Calculated properties

At the LDA level, ordered Al1.5Ga0.5O3 (R3) shows a me* of 0.40 m0.
At the PBE+D3 level, aurous iodide (AuI) (P42/ncm) shows a me* of 0.53 m0.
At the vdW-DF-cx level, BaCaHf2O6 (P4/mmm) shows a me* of 0.46 m0.
According to r2SCAN, GeHf5N8 (Pm) (remark: doubtful) has a me* of 0.45 m0.
At the PBEsol level, ordered Mg0.25Zn0.75O (P3m1) (ε_biax = -2.4% in the (0001) plane) (remark: doubtful: the differences between the cells may be largely numerical noise or rounding) shows a me* of 0.20 m0.
According to r2SCAN, rutile nickel difluoride (ε_biax = -0.8% in the (001) plane) has a me* of 2.18 m0.
At the PBEsol level, Ca2SnTiO6 (P4/mmm) shows a me* of 0.63 m0.
According to PBE, La1 Lu2 O6 Y1 (Pm) (uniaxial strain ε = +2% along [100]) has a me* of 0.55 m0.
At the PBE+U level, Ba3 O9 Sn1 Ti2 (Cmmm) (remark: doubtful) shows a me* of 1.47 m0.
According to PBEsol, MgHgZnTe3 (Imm2) (+1% uniaxial strain along [010]) has a me* of 0.07 m0.
Experimentally, SiC (phase not stated) has an electron mass of 0.6 m_e. According to r2SCAN, 21R-carborundum (R3m) has a me* of 0.49 m0.
According to PBEsol, HfZrO4 (Pc) has a me* of 1.38 m0.
According to r2SCAN, Li2CdSnS4 (I-42m) has a me* of 0.27 m0.
At the WC level, Ge2 O6 Ti1 Zr1 (P4mm) shows a me* of 0.44 m0.
According to PBE, Cd3 Mg1 Se3 Te1 (P3m1) has a me* of 0.09 m0.
At the r2SCAN level, NaCl-type thallous iodide shows a me* of 0.31 m0.
According to PBE, Al1 Ga5 In2 N8 (P3m1) (ε_biax = +0.8% in the (0001) plane) has a me* of 0.12 m0.
According to AM05, Li2HfMoO6 (R3) (remark: doubtful) has a me* of 2.70 m0.
At the LDA level, BaPbZr2O6 (Amm2) shows a me* of 0.61 m0.
According to PBEsol, As1 Cu1 Mn2 Se4 (Cm) (remark: doubtful: the gap is so narrow that the bands may be inverted) has a me* of 1.11 m0.
At the PBEsol level, YF3 (Fm-3m) shows a me* of 0.83 m0.
According to PBE+D3(BJ), HfGe2TiO8 (Pmm2) (+2% uniaxial strain along [010]) has a me* of 0.39 m0.
According to PBE+D3(BJ), Cd1 O2 Sn1 (P21/m) (pressurized to 3 GPa) (remark: doubtful: the gap is so narrow that the bands may be inverted) has a me* of 0.36 m0.
At the BLYP level, Ca3 Nb2 O9 Sr1 (P-3m1) shows a me* of 0.79 m0.